Calculated properties

ordered La2Se2.5S0.5 (Immm, orthorhombic) by r2SCAN+rVV10 -> formation energy -2.27 eV/atom
fassinaite (Pb2(CO3)(S2O3)) by r2SCAN -> formation energy -1.33 eV/atom
WGe2 (Pnma, orthorhombic) by r2SCAN -> formation energy 0.07 eV/atom
MgNbZn6 (P4/mmm, tetragonal) by r2SCAN -> formation energy -0.07 eV/atom
SrIr3Sn2 (P6/mmm) by r2SCAN -> formation energy -0.35 eV/atom
Mn2Sb3O6Cl (P2/c, monoclinic) by r2SCAN+U+rVV10 -> formation energy -1.67 eV/atom
Cr2NiRu (P4/mmm) by r2SCAN -> formation energy 0.09 eV/atom
AuBi2As (R3m, rhombohedral) by r2SCAN+rVV10 -> formation energy 0.09 eV/atom